DFT results

Crystal	Symmetry	Theory	Remark	Formation energy [eV per atom]
LaPtAuSi2	P4/nmm	SCAN+rVV10	doubtful: it includes the strain energy of another functional's geometry	-1.1